DFT results

Calculations on Nb4 Ta5 V1 (P4/mmm) with r2SCAN meta-GGA yield an E_f of 0.01 eV atom⁻¹.

With HSE06 hybrid DFT, we obtain for C13H14N3O4P (C2) a theoretical Eg of 3.33 eV.

Calculations on Hg1 Mg2 (Pnma) with r2SCAN meta-GGA yield a Mg–Hg nearest-neighbor distance of 2.86 Å.

With r2SCAN meta-GGA, we obtain for Mn6Co5Ga (Cmmm) a Ga 4p orbital occupancy per atom of 2.9 and a DOS-weighted average of E − EF over occupied Ga 4p states of -3.40 eV.

Calculations on F6 Na1 Rb4 (R-3c) with HSE06 hybrid DFT yield a max. abs. magnetic moment per F atom (within atomic spheres) of 0.17 μB.

With r2SCAN meta-GGA, we obtain for Ge4 La2 Pd4 Sr1 (Immm) a 11 component of the elastic stiffness tensor in Voigt notation of 112 GPa, a 12 component of the elastic stiffness tensor in Voigt notation of 55.2 GPa, a 13 component of the elastic stiffness tensor in Voigt notation of 70.8 GPa, a 22 component of the elastic stiffness tensor in Voigt notation of 153 GPa, a 23 component of the elastic stiffness tensor in Voigt notation of 87.8 GPa and a 33 component of the elastic stiffness tensor in Voigt notation of 161 GPa.

Calculations on Ca1 Ga1 Ge2 Pd1 (I4mm) with r2SCAN meta-GGA yield a reflectance dip wavelength of 500 nm and a reflectance at the dip minimum of 48 %.

With r2SCAN+SOC, we obtain for Cl2 O3 Rb8 (C2/m) a hole-band spin splitting of 0.00 meV, a VB spin-splitting coefficient α of 0.00 eV Å, a conduction band spin-splitting energy of 0.00 meV and a CB spin-splitting coefficient α of 0.00 eV Å.

With r2SCAN meta-GGA, we obtain for B6 In4 O15 (R3) a 15 component of the elastic stiffness tensor in Voigt notation of 1.7 GPa.

Calculations on Ag1 S4 Ta1 Tl2 (P21/c) with HSE06 hybrid DFT yield a theoretical Eg of 2.80 eV.

With r2SCAN meta-GGA, we obtain for YbAuZn (Pnma) an Au–Zn nearest-neighbor distance of 2.63 Å and an Yb–Au nearest-neighbor distance of 3.01 Å.

Calculations on C26H28CoN6O8 (P-1) with r2SCAN+rVV10 yield a H–O nearest-neighbor distance of 0.97 Å, a N–H nearest-neighbor distance of 1.02 Å, a H–C nearest-neighbor distance of 1.08 Å, a N–C nearest-neighbor distance of 1.16 Å, a C–O nearest-neighbor distance of 1.26 Å and a nearest-neighbour C–C distance of 1.38 Å.

Calculations on LaIrGe3 (I4mm) with r2SCAN meta-GGA yield a N(EF) with SOC of 0.27 per eV per atom.

Calculations on KCe2Cl4F3 (Cmmm) with r2SCAN+U shifted to the HSE06 gap yield a threshold energy for direct absorption of 1 per micrometer of 6.52 eV, a theoretical absorption threshold measured from the band-gap energy of 1.81 eV, a threshold energy for direct absorption of 10 per micrometer of 7.48 eV, a linear absorption coefficient (direct transitions, 589 nm) of 0.00 per μm and an ideal PCE at 0.5 μm absorber thickness (direct transitions only) of 0.0 %.

Calculations on Ge3 La1 Pt1 (I4mm) with r2SCAN meta-GGA yield a color coordinate L* of 80, a CIE a* of 1, a CIELAB b* of 3 and a chroma C* of 4.

With r2SCAN meta-GGA, we obtain for Ga6 Sn1 Zn1 (P-1) a reflectance (λ = 450 nm) of 85 %, a reflectance (λ = 550 nm) of 80 %, a reflectance (λ = 633 nm) of 77 % and a reflectance (λ = 650 nm) of 77 %.

With r2SCAN meta-GGA, we obtain for Au3Zn4Ga (P4/mmm) a hyperbolic bandwidth of 0.00 eV and an interband ε2 averaged over 800–2500 nm of 56.

With r2SCAN meta-GGA, we obtain for Ca3Au2In4 (C2/m) an ωp of 3.72 eV, a root-mean-square Fermi velocity of 5.78 ×10⁵ m/s, a bulk resistivity × electron mean free path of 22.2 ×10⁻¹⁶ Ω m², a minimum plasma frequency of 2.90 eV, a plasma frequency along the direction where it is highest of 4.23 eV and a ρλ along the most favorable axis of 17.0 ×10⁻¹⁶ Ω m².

With r2SCAN meta-GGA, we obtain for Pr3Ni (Pnma) a total magnetic moment without the 4f contribution of 0.20 μB per formula unit, a magnetic polarization J with 4f moments omitted of 0.020 T and a percentage spin polarisation at EF without 4f moments of 13.

With r2SCAN meta-GGA, we obtain for Ba4RhO (Cmcm) a mean atoms-in-molecules (AIM) basin volume for Ba of 41.4 Å^3, a mean atoms-in-molecules (AIM) basin volume for Rh of 46.6 Å^3 and a mean atoms-in-molecules (AIM) basin volume for O of 18.9 Å^3.

With r2SCAN meta-GGA, we obtain for Ag2 Al2 Zn3 (C2/m) an ε1 at 633 nm of -23 and an ε2 at 633 nm of 29.

With r2SCAN meta-GGA, we obtain for D022-TiGa3 (I4/mmm) an E_f of -0.40 eV atom⁻¹.

With HSE06 hybrid DFT, we obtain for F2 I1 Tl3 (P21/m) a theoretical Eg of 3.16 eV.

Calculations on Zr5Sb3O (P63/mcm) with r2SCAN meta-GGA yield a reflectance (λ = 450 nm) of 44 %, a reflectance (λ = 550 nm) of 48 %, a reflectance (λ = 633 nm) of 58 % and a reflectance (λ = 650 nm) of 59 %.